Simulation summary

1. MnRuIrAl (space group F-43m): r2SCAN ε″ (interband, 3 eV) 19, ε″ (interband, 5 eV) 9.1
2. Ca2YRh (space group Amm2): r2SCAN+rVV10 ε″ (interband, 0.5 eV) 66, ε″ (interband, 0.75 eV) 50, ε″ (interband, 1 eV) 29, ε″ (interband, 1.25 eV) 26, ε″ (interband, 1.5 eV) 16, ε″ (interband, 2 eV) 11
3. La1 Rh1 Zn3 (space group P2_1/m): r2SCAN ε″ (interband, 3 eV) 15, ε″ (interband, 5 eV) 7.0
4. Al1 Pt2 Sr2 (space group Immm): r2SCAN ε″ (interband, 3 eV) 7.2, ε″ (interband, 5 eV) 4.6
5. SmScGe (space group I4/mmm): r2SCAN ε″ (interband, 3 eV) 11, ε″ (interband, 5 eV) 9.8
6. In3 Mg2 Sn4 (space group C2/m): r2SCAN ε″ (interband, 3 eV) 13, ε″ (interband, 5 eV) 2.3
7. Pd7 Se2 Sn1 (space group I4/mmm): r2SCAN ε″ (interband, 0.5 eV) 60, ε″ (interband, 0.75 eV) 46, ε″ (interband, 1 eV) 40, ε″ (interband, 1.25 eV) 30, ε″ (interband, 1.5 eV) 23, ε″ (interband, 2 eV) 14
8. Co2 Pt3 Zn1 (space group P4/mmm): r2SCAN ε″ (interband, 0.5 eV) 46, ε″ (interband, 0.75 eV) 41, ε″ (interband, 1 eV) 31, ε″ (interband, 1.25 eV) 27, ε″ (interband, 1.5 eV) 28, ε″ (interband, 2 eV) 23
9. Cu2 Sr3 Zn4 (space group C2/m): r2SCAN ε″ (interband, 3 eV) 5.6, ε″ (interband, 5 eV) 2.9
10. CaSc2Ga9 (space group P4/mmm): r2SCAN ε″ (interband, 0.5 eV) 54, ε″ (interband, 0.75 eV) 33, ε″ (interband, 1 eV) 41, ε″ (interband, 1.25 eV) 52, ε″ (interband, 1.5 eV) 47, ε″ (interband, 2 eV) 34
11. YPt3Zn2 (space group P6/mmm): r2SCAN ε″ (interband, 0.5 eV) 75, ε″ (interband, 0.75 eV) 56, ε″ (interband, 1 eV) 24, ε″ (interband, 1.25 eV) 18, ε″ (interband, 1.5 eV) 15, ε″ (interband, 2 eV) 20
12. In1 Pd1 Pt1 Zr1 (space group F-43m): r2SCAN ε″ (interband, 3 eV) 10, ε″ (interband, 5 eV) 12